Simulation summary

PET-OMAD-S (machine-learned potential) predicts that the (001) surface of GeO2 (I41/amd) (6.8 Å film) has a surface energy of 1.8 J m-2.

SevenNet-l3i5 (machine-learned potential) predicts that the orthorhombic TiNbO₄(010) surface (Cmmm) (t_film = 10.1 Å) has a surface energy of 0.6 J m-2.

PBE gives the rhombohedral ZnSiN₂(112̄0) surface (R3m) (t_film = 6.1 Å) a theoretical E_g (direct) of 1.489 eV.

WC gives the (100) surface of In (I4/mmm) (8.4 Å film) a vacuum work function of 4.0 eV. In experiments on In (tetragonal, I4/mmm), the work function is 4.12 eV.

r2SCAN+D3(BJ) predicts that rhombohedral ordered Zn₀.₇₅Cd₀.₂₅Cl₂ (R3̄m) has an electron effective mass of 0.38 mₑ.

PBEsol predicts that the trigonal SrAl₂Si₂(112̄0) surface (P3̄m1) (t_film = 10.4 Å) has a surface energy of 0.9 J m-2.

PBEsol gives Si substituting for Bi (site 2 of 3) in a sheet of In2SbBi (1 in 6) (remark: doubtful) a near-Fermi-level density of states (DOS, window half-width ≈ 0.4 eV) of 0.342 states/eV per atom.

rigid-ion Morse (force field) gives the (001) surface of GeSnO4 (P21/c) (10.3 Å film) a surface energy of 1.9 J m-2.

r²SCAN gives a 2D slab of rhombohedral GeSb₂Te₄ (R3m) (N = 2 layers) (remark: doubtful) an ionization potential of 4.2 eV.

PBEsol gives cubic Co₃Fe (Pm3̄m) a unit cell dimension a of 3.483 Å, a mass density of 9.141 g/cm^3, a nearest-neighbor distance averaged over all atoms of 2.463 Å and a closest atom–atom distance of 2.463 Å.

PBE gives a (11-20) film of In2PSb (about 8 Å thick (on the ordered crystal's own axes)) a near-Fermi-level density of states (DOS, window half-width ≈ 0.2 eV) of 0.448 states/eV per atom.

PBEsol predicts that the (010) surface of Rb2K3Cl5 (C2/m) (10.7 Å film) has a theoretical E_g (direct) of 4.324 eV.

PBE predicts that monoclinic TiTaAl₂ (C2/m) has a near-Fermi-level density of states (DOS, window half-width ≈ 0.4 eV) of 0.609 states/eV per atom.

LDA gives the orthorhombic ordered Zr₀.₅Ti₀.₅Si(100) surface (Pmn2₁) (t_film = 3.7 Å) (remark: doubtful: it includes the strain energy of another functional's geometry) a surface energy of 2.3 J m-2.

LDA predicts that a neutral Se-on-As antisite (4-fold site) in Sc2ZrAs2Se2 (Pmmm) (28-atom cell, from the pure elements) has a formation enthalpy of -1.4 eV.

PBE gives Pt2GeSi (P21/m) a closest atom–atom distance of 2.425 Å.